Calculations on the gas-phase ion-pair formation e⁻ + GaMe(CF3) → GaMe⁺ + CF3⁻ + e⁻ with PBE0-D3(BJ)//ωB97X-D3(BJ) (remark: not checked against measurements) yield a 0 K thermochemical threshold energy of 7.62 eV.

Calculations on the gas-phase DI channel e⁻ + AlFI → 2e⁻ + AlF⁺ + I with r²SCAN-D4//ωB97X-D3(BJ) (remark: not checked against measurements) yield a 0 K thermochemical threshold energy of 11.21 eV.

With r²SCAN-D4//ωB97X-D3(BJ), we obtain for the ionizing electron–Mo(C4H6)(CO)2 collision producing Mo(C4H6)(CO) + CO⁺ + 2e in the gas phase (ligand: butadiene) (remark: not checked against measurements) a 0 K thermochemical threshold energy of 16.00 eV.

With ωB97M-V//ωB97X-D3(BJ), we obtain for the gas-phase ion-pair formation e⁻ + Cu(NMe2)2 → Cu(NMe2)⁺ + NMe2⁻ + e⁻ (remark: not checked against measurements; a structure keeps a stray imaginary mode) a 0 K thermochemical threshold energy of 8.66 eV.

Calculations on the gas-phase ion-pair dissociation e⁻ + TeOF3 → TeF3⁺ + O⁻ + e⁻ with B2GP-PLYP-D3(BJ)//ωB97X-D3(BJ) (remark: not checked against measurements) yield a 0 K thermochemical threshold energy of 9.91 eV.

With B2GP-PLYP-D3(BJ)//ωB97X-D3(BJ), we obtain for the gas-phase dissociative electron attachment e⁻ + SiMeF → SiMe + F⁻ (remark: not checked against measurements) a 0 K thermochemical threshold energy of 2.91 eV.

With r²SCAN-D4//ωB97X-D3(BJ), we obtain for the THF-loss channel leading to SnF4⁻ in gas-phase DEA to SnF4·THF (thf: tetrahydrofuran) (remark: not checked against measurements) a 0 K thermochemical threshold energy of -1.45 eV.

Calculations on the gas-phase dissociative electron attachment e⁻ + SiMe3(vinyl) → SiMe2(vinyl) + CH3⁻ with r²SCAN-D4//ωB97X-D3(BJ) (remark: not checked against measurements) yield a 0 K thermochemical threshold energy of 3.63 eV.

With ωB97M-V//ωB97X-D3(BJ), we obtain for the gas-phase dissociative ionization e⁻ + 1-C4F8 → CF2CFCF2⁺ + CF3 + 2 e⁻ (parent molecule: octafluoro-1-butene) a 0 K thermochemical threshold energy of 11.48 eV.

Calculations on the gas-phase DI channel e⁻ + ZrFCl2 → 2e⁻ + ZrCl2⁺ + F with ωB97M-V//ωB97X-D3(BJ) (remark: not checked against measurements) yield a 0 K thermochemical threshold energy of 14.03 eV.

Calculations on the gas-phase dissociative electron attachment e⁻ + GaHBr → GaH⁻ + Br with r²SCAN-D4//ωB97X-D3(BJ) (remark: not checked against measurements) yield a 0 K thermochemical threshold energy of 2.36 eV.

With B2GP-PLYP-D3(BJ)//ωB97X-D3(BJ), we obtain for the ionizing electron–RhH(CO) collision producing RhH + CO⁺ + 2e in the gas phase (remark: not checked against measurements) a 0 K thermochemical threshold energy of 16.34 eV.

Calculations on dissociative electron capture by gaseous PtBr4 to give PtBr3⁻ and atomic bromine with B2GP-PLYP-D3(BJ)//ωB97X-D3(BJ) (remark: not checked against measurements; a ground state's spin is unsure) yield a 0 K thermochemical threshold energy of -2.23 eV.

Calculations on dissociative electron ionisation of isolated Rh(SiH3) (products: Rh, SiH3⁺, 2 e⁻) with PBE0-D3(BJ)//ωB97X-D3(BJ) (remark: not checked against measurements; a ground state's spin is unsure; an atom's spin-orbit lowering may be too small) yield a 0 K thermochemical threshold energy of 11.01 eV.

Calculations on the reaction BO2(g) + e⁻ → BO(g) + O⁻(g) with ωB97M-V//ωB97X-D3(BJ) (remark: not checked against measurements) yield a 0 K thermochemical threshold energy of 4.20 eV.

With r²SCAN-D4//ωB97X-D3(BJ), we obtain for the gas-phase ion-pair formation e⁻ + PH2(OSiMe3) → PH(OSiMe3)⁺ + H⁻ + e⁻ (remark: not checked against measurements) a 0 K thermochemical threshold energy of 10.01 eV.